* ordered Ga0.6Al0.4As0.8P0.2 [Cm]: LDA (remark: doubtful) effective mass of electrons 0.08 m_0
* MgCoGeO4 [Imma], substitutional Na on the Mg site, 1 in 4: PBE (remark: doubtful) total magnetization of the cell 0.000 μ_B, max. atomic spin moment m_s 2.659 μ_B
* BiRuO3 [R3c]: PBE a 5.793 Å, cell parameter along the c axis 12.75 Å, calculated density 9.628 g/cm3, mean NN distance 2.128 Å, shortest interatomic distance 2.065 Å
* palladium monoselenide [P-3m1], neutral vacancy on the Pd sublattice, 36-atom cell, Pd-rich: PBEsol defect formation enthalpy ΔH_f 0.39 eV
* TiSiO4 [Cmmm], (010) surface, 6.4 Å film: MACE-MPA-0+D3(BJ) (machine-learned potential) surface formation energy 0.99 J m⁻²
* In2Sn, slab model of the (001) surface, about 7 Å thick ({110} on the underlying tetragonal axes), with Ga for the outermost In: PBEsol computed energy band gap 0.00 eV
* zirconium(III) nitride [P-3m1]: PBEsol a 3.166 Å, cell parameter along the c axis 5.647 Å
* Zn3S2Se [P3m1]: PBE computed energy band gap 1.60 eV
* ordered Hf0.5Zr0.5SiO4 [I-4m2], neutral vacancy on the O sublattice (site 2 of 2), 36-atom cell, from the pure elements: MACE-MPA-0 (machine-learned potential) defect formation enthalpy ΔH_f 5.63 eV
* MnP-type nickel monosilicide (001) surface [Pnma], 5.5 Å film: r²SCAN surface formation energy 2.02 J m⁻²
* SnSi5Ge6 [P3m1], In substituting for Sn, 1 in 4: r2SCAN+rVV10 (remark: doubtful: the moment doesn't fit the electron count, so bands are partly filled on this k-mesh) total magnetization of the cell 0.556 μ_B, max. atomic spin moment m_s 0.065 μ_B
* YPdAl [P31m], neutral Al vacancy, 27-atom cell, from the pure elements: PBEsol defect formation enthalpy ΔH_f 2.04 eV
* boron nitride [Fmm2], two-dimensional crystal, 4 layers: rev-vdW-DF2 EA 2.20 eV [observed: BN (cubic, F-43m): electron affinity = -0.3 eV]
* zinc-blende Si0.5Ge0.5: PBE computed energy band gap 0.57 eV [observed: Si0.5Ge0.5 (alloy, amorphous): optical gap = 1.43 eV (film, hydrogenated a-Si,Ge:H, about 50 at.% Ge, magnetron sputtered, Tauc plot)]
* ordered In0.4Al0.6As [R3m]: PET-MAD-S 1.6+D3(BJ) (machine-learned potential) bulk modulus B_0 65 GPa
* RuRh2 [P-3m1]: WC electronic density of states near the Fermi level (within about 0.4 eV) 1.091 states/eV per atom